Calculations on an In atom (with a share of the trapped electrons; neighbours O at 2.08, 2.12, 2.13 and 2.22 Å; nearest metal In at 2.88 Å; 3.37 Å from the defect) at interstitial H (charge -1; as a hydroxyl; nearest metals In at 2.5 Å, Ga at 2.5 Å, Ga at 2.6 Å, Zn at 2.6 Å and In at 3.1 Å) in underdense amorphous InGaZnO4 of density 5.53 g/cm³ with r2SCAN (remark: not checked against measurements; a learned potential made the glass; metals trap two of the electrons, and in HSE06 such forms are almost never as stable as charge +1; includes a lasting rearrangement of the glass; without the cell's charged background, about 0.2 eV higher per unit of positive charge; with the core hole its sign may differ) yield an In 1s binding energy shift in the initial-state approximation, relative to the In mean in the pristine film of 0.16 eV and an In 1s binding energy shift without final-state effects, relative to the same atom in the absence of the defect of 0.33 eV.